rhombohedral V6C3N [No. 146] by MACE-MPA-0 (machine-learned potential) => elastic stiffness coefficient c44 136.9 GPa, ν_VRH 0.322, polycrystalline longitudinal elastic wave velocity vl 8.772 km s⁻¹, vt (polycrystal) 4.491 km s⁻¹, Debye temperature from elastic constants 692.1 K
hexagonal AlB2 [No. 191] by PET-OMAD-S (machine-learned potential) => elastic stiffness coefficient c44 26.81 GPa, ν_VRH 0.262
trigonal In5AlP6 [No. 156] by PET-OMAD-S (machine-learned potential) => elastic stiffness coefficient c44 26.95 GPa, ν_VRH 0.296, Vickers hardness (empirical model) 4.714 GPa, polycrystalline longitudinal elastic wave velocity vl 4.931 km s⁻¹, vt (polycrystal) 2.652 km s⁻¹, Debye temperature from elastic constants 303.4 K
tetragonal Sr3Al2O6 [No. 139] by PET-MAD-S 1.6+D3(BJ) (machine-learned potential) => elastic stiffness coefficient c44 76.88 GPa, ν_VRH 0.251, polycrystalline longitudinal elastic wave velocity vl 6.927 km s⁻¹, vt (polycrystal) 3.994 km s⁻¹, Debye temperature from elastic constants 565.2 K